Calculated properties

crystal	system	method	remark	result
Co(CH$_3$)Cl adsorbate on Co(0001)	-	rev-vdW-DF2	this method missed its lab check	formation energy (reference phases: Co(s), CH$_4$(g), HCl(g), H$_2$(g)) -0.14 eV
IrF* on O-precovered Ir(111), 7.8 O nm⁻²	supercell area of 1.03 nm²	RPBE//rev-vdW-DF2	the same calculation in rev-vdW-DF2 missed its lab check on clean surfaces	ΔE$_f$ (vs. Ir(s), HF(g), H$_2$(g)) 1.68 eV; E$_{ads}$ − E$_{ads}$(clean surface), positive if weaker 0.98 eV
F_O defect in a-In-Ga-Zn-O with a cation ratio of In:Ga:Zn = 3:1:1	at an O site with original In–O bond lengths of 2.09, 2.12 and 2.15 Å, E$_F$ at the CBM, referenced to ½F$_2$ and ½O$_2$	DFT-r2SCAN	a learned potential made the glass; not checked against measurements; one site in one model	formation energy in charge state +1 -1.86 eV
F_O defect in a-In-Ga-Zn-O with a cation ratio of In:Ga:Zn = 2:1:3	at an O site with original Zn–O bonds of 1.98 and 2.08 Å and In–O bonds of 2.17 and 2.22 Å, E$_F$ at the CBM, referenced to ½F$_2$ and ½O$_2$	HISS	a learned potential made the glass; not checked against measurements; one site in one model; in a larger cell the conduction band may take its electrons	formation energy in charge state -1 1.25 eV
Cl interstitial in amorphous In-Ga-Zn-O (In:Ga:Zn = 1:1:2)	site with chloride when q = -1, Cl–Zn bond lengths 2.31 and 2.62 Å, n-type limit with E$_F$ at the CBM, vs. 1/2 Cl$_2$	DFT-r2SCAN	a learned potential made the glass; not checked against measurements; one site in one model	formation energy in charge state -1 -1.05 eV
F_O defect in a-In-Ga-Zn-O with a cation ratio of In:Ga:Zn = 1:3:2	on a threefold O site with Ga (1.82, 1.88 Å) and Zn (1.94 Å) neighbors in the defect-free host, Fermi energy at the conduction band edge, with respect to ½F$_2$ and ½O$_2$	HSE06 (relaxed in HSE06)	a learned potential made the glass; not checked against measurements; one site in one model	formation energy in charge state +1 -0.27 eV
SiClN(C(CH$_3$)(NCH(CH$_3$)$_2$))(CH(CH$_3$)$_2$) adsorbed on the mixed Co/Si termination of CoSi(100)	-	RPBE//rev-vdW-DF2	the same calculation in rev-vdW-DF2 missed its lab check	E$_{form}$ relative to CH$_4$, NH$_3$, SiH$_4$, HCl and H$_2$ gases 7.54 eV
Ni(iPr-dad) adsorbed on Ni/Si-terminated NiSi(111)	iPr-dad: 1,4-diisopropyl-1,4-diazabutadiene	rev-vdW-DF2	this method missed its lab check	formation energy (reference phases: Ni(s), CH$_4$(g), NH$_3$(g), H$_2$(g)) 4.82 eV